First-principles data

## ZrNb2C3 (space group P-3m1)
r²SCAN with the coupling to phonons results
electronic heat capacity coefficient calculated with r2SCAN, after any correction for spin-orbit interaction: 6.63 mJ/(mol K²)

## CaNb2CN2 (space group R-3m)
r²SCAN with the coupling to phonons results
electronic heat capacity coefficient calculated with r2SCAN, after any correction for spin-orbit interaction: 3.47 mJ/(mol K²)